## gas-phase reaction NH3 + Si(OCH3)(OSiH3)3 → CH3OH + Si(NH2)(OSiH3)3, second reactant: a molecular model of a methoxy group; surface modeled: silica
ωB97X-D3(BJ) results
H–N interatomic distance for the bond that reacts in the first reactant: 1.01 Å
H–N Mayer bond order in the first reactant (reacting bond): 1.00
Si–O bond length (reacting bond, second reactant): 1.62 Å
MBO of the reacting Si–O bond in reactant 2: 1.24
net atomic charge of the reacting Si in reactant 2 by Hirshfeld partitioning: 0.6 e

## the product complex of the gas-phase reaction Mo(N(CH3)2)4 + HOSiH2OSiH2OH → Mo(OSiH2OSiH2OH)(N(CH3)2)3 + HN(CH3)2, singlet; second reactant: a molecular model of a pair of neighbouring silanols; surface modeled: silica
ωB97X-D3(BJ) results
d(H–N) for the bond formed by the reaction: 1.01 Å
H-N MBO (bond formed on reaction): 0.95

## transition state of the gas-phase reaction Mo(cyclo[CH2CHCHCHCHCHCH])(CO)2 + Si(NH2)4 → MoH(cyclo[CH2CHCHCHCHCHCH])(NHSi(NH2)3)(CO)2, singlet path; second reactant: a molecular model of an amino group; surface modeled: silicon nitride
ωB97X-D3(BJ) results
bond-breaking H···N distance: 1.68 Å
MBO of the breaking H–N bond: 0.13
distance between the Mo and H atoms of the bond being made: 1.66 Å
MBO(Mo···H) for the bond being formed: 0.59
distance between the Mo and N atoms of the bond being made: 2.18 Å
MBO(Mo···N) for the bond being formed: 0.55

## product complex of the gas-phase reaction Ti(N(CH3)2)4 + Si(OH)(NH2)3 → Ti(OSi(NH2)3)(N(CH3)2)3 + HN(CH3)2, singlet; second reactant: a molecular model of a silanol on nitride; surface modeled: silicon nitride
ωB97X-D3(BJ) results
d(H–N) for the bond formed by the reaction: 1.01 Å
H-N MBO (bond formed on reaction): 0.94

## gas-phase reaction Hf(MeCp)2(CH3)2 + cyclo[NHSiH2NHSiH2] → Hf(cyclo[NSiH2NHSiH2])(MeCp)(CH3)2 + MeCpH, second reactant: a molecular model of a silazane ring of two Si; surface modeled: silicon nitride; MeCpH: 1-methylcyclopentadiene
ωB97X-D3(BJ) results
remark: a structure keeps a stray imaginary mode
H–N bond length (reacting bond, second reactant): 1.00 Å
MBO of the reacting H–N bond in reactant 2: 0.96

## addition VOCl₃(g) + N₂H₄(g) → V(NH₂NH)(OH)Cl₃(g)
ωB97X-D3(BJ) results
H–N distance in the product (broken bond): 3.66 Å
Mayer's bond order for the ruptured hydrogen-nitrogen bond in the reaction product: 0.00
V-N distance in the product (new bond): 1.90 Å
Mayer bond index for the V-N bond formed in the product: 1.64
H-O distance in the product (new bond): 0.97 Å
Mayer bond index for the H-O bond formed in the product: 0.91

## addition RuO₄(g) + N₂H₄(g) → RuO₃(NH₂NH)(OH)(g)
ωB97X-D3(BJ) results
remark: a species has a lower, rearranged form
H–N distance in the product (broken bond): 3.35 Å
Mayer's bond order for the ruptured hydrogen-nitrogen bond in the reaction product: 0.00
Ru-N distance in the product (new bond): 2.20 Å
Mayer bond index for the Ru-N bond formed in the product: 0.81
H-O distance in the product (new bond): 0.98 Å
Mayer bond index for the H-O bond formed in the product: 0.92

## product complex of the gas-phase reaction Si(CH3)2(N(CH3)2)2 + B(OH)(OSiH3)2 → Si(CH3)2(N(CH3)2)(OB(OSiH3)2) + HN(CH3)2, singlet; second reactant: a molecular model of boron's hydroxyl; surface modeled: silica
ωB97X-D3(BJ) results
d(H–N) for the bond formed by the reaction: 1.03 Å
H-N MBO (bond formed on reaction): 0.89

## the reactant complex of the gas-phase reaction MoOCl4 + Si(NH2)(OSiH3)3 → Mo(NHSi(OSiH3)3)(OH)Cl4, singlet; second reactant: a molecular model of an amino group on oxide; surface modeled: silicon oxynitride
ωB97X-D3(BJ) results
length of the H–N bond that is cleaved in the reaction: 1.02 Å
H-N Mayer bond order (bond broken by the reaction): 0.91
d(Mo–N) for the bond formed by the reaction: 2.27 Å
Mo-N MBO (bond formed on reaction): 0.50
d(H–O) for the bond formed by the reaction: 3.38 Å
H-O MBO (bond formed on reaction): 0.00

## gas-phase reaction Ru(C6H6) + Si(NH2)4 → RuH(NHSi(NH2)3)(C6H6), second reactant: a molecular model of an amino group; surface modeled: silicon nitride
ωB97X-D3(BJ) results
remark: the new group bends back onto the metal, which a surface may not allow
H–N distance in the product (broken bond): 2.54 Å
Mayer's bond order for the ruptured hydrogen-nitrogen bond in the reaction product: 0.00
Ru-H distance in the product (new bond): 1.60 Å
Mayer bond index for the Ru-H bond formed in the product: 0.88
Ru-N distance in the product (new bond): 2.10 Å
Mayer bond index for the Ru-N bond formed in the product: 0.66

## the transition state of the gas-phase reaction CoCp(CO) + SiH3NHSiH3 → CoH(N(SiH3)2)Cp(CO), singlet path; second reactant: a molecular model of an imide bridge; surface modeled: silicon nitride
ωB97X-D3(BJ) results
bond-breaking H···N distance: 1.51 Å
MBO of the breaking H–N bond: 0.20
distance between the Co and H atoms of the bond being made: 1.46 Å
MBO(Co···H) for the bond being formed: 0.66
distance between the Co and N atoms of the bond being made: 1.95 Å
MBO(Co···N) for the bond being formed: 0.60

## gas-phase reaction Si(CH3)3(NHSi(CH3)3) + cyclo[NHSiH2NHSiH2] → Si(CH3)3(cyclo[NSiH2NHSiH2]) + Si(CH3)3(NH2), second reactant: a molecular model of a silazane ring of two Si; surface modeled: silicon nitride
ωB97X-D3(BJ) results
remark: a structure keeps a stray imaginary mode
H–N bond length (reacting bond, second reactant): 1.00 Å
MBO of the reacting H–N bond in reactant 2: 0.96

## gas-phase reaction RuO4 + SiH3NHSiH3 → RuO3(N(SiH3)2)(OH), second reactant: a molecular model of an imide bridge; surface modeled: silicon nitride
ωB97X-V results
remark: a species has a lower, rearranged form
H–N distance in the product (broken bond): 4.03 Å
Mayer's bond order for the ruptured hydrogen-nitrogen bond in the reaction product: 0.00
Ru-N distance in the product (new bond): 1.94 Å
Mayer bond index for the Ru-N bond formed in the product: 0.91
H-O distance in the product (new bond): 0.97 Å
Mayer bond index for the H-O bond formed in the product: 0.95

## gas-phase reaction Ru(dmbd)(CO)2 + Si(NH2)4 → RuH(NHSi(NH2)3)(dmbd)(CO)2, second reactant: a molecular model of an amino group; surface modeled: silicon nitride; dmbd: 2,3-dimethylbutadiene
ωB97X-D3(BJ) results
remark: the new group bends back onto the metal, which a surface may not allow; the path may end in a higher isomer of the product
H–N distance in the product (broken bond): 3.76 Å
Mayer's bond order for the ruptured hydrogen-nitrogen bond in the reaction product: 0.03
Ru-H distance in the product (new bond): 1.62 Å
Mayer bond index for the Ru-H bond formed in the product: 0.84
Ru-N distance in the product (new bond): 2.17 Å
Mayer bond index for the Ru-N bond formed in the product: 0.55

## transition state of the gas-phase reaction Mo(CO)5 + Si(NH2)(OSiH3)3 → MoH(NHSi(OSiH3)3)(CO)5, singlet path; second reactant: a molecular model of an amino group on oxide; surface modeled: silicon oxynitride
ωB97X-D3(BJ) results
bond-breaking H···N distance: 1.68 Å
MBO of the breaking H–N bond: 0.16
distance between the Mo and H atoms of the bond being made: 1.70 Å
MBO(Mo···H) for the bond being formed: 0.55
distance between the Mo and N atoms of the bond being made: 2.21 Å
MBO(Mo···N) for the bond being formed: 0.51

## gas-phase reaction Ru(cyclo[CHCHCHCHN])(EtCp) + C6H5OH → Ru(OC6H5)(EtCp) + cyclo[CHCHCHCHNH], second reactant: a molecular model of a phenolic hydroxyl; surface modeled: an oxidised carbon mask, or a resist
ωB97X-D3(BJ) results
length of the new hydrogen–nitrogen bond in the second reaction product: 1.00 Å
Mayer bond order of the new H-N bond in the second product: 0.99

## product complex of the gas-phase reaction Si(CH3)2(N(CH3)2)2 + Si(NH2)(OSiH3)3 → Si(CH3)2(N(CH3)2)(NHSi(OSiH3)3) + HN(CH3)2, singlet; second reactant: a molecular model of an amino group on oxide; surface modeled: silicon oxynitride
ωB97X-D3(BJ) results
d(H–N) for the bond formed by the reaction: 1.01 Å
H-N MBO (bond formed on reaction): 0.97